{"formula": "TaCl3", "sg": "C2/m", "xc": "AM05", "remark": "it relaxed far from the starting structure", "spin moment of Ta [μB]": 0.00}
{"formula": "C15 Laves phase TaV2", "xc": "r²SCANh", "spin moment of Ta [μB]": 0.05, "spin moment of V [μB]": 0.06}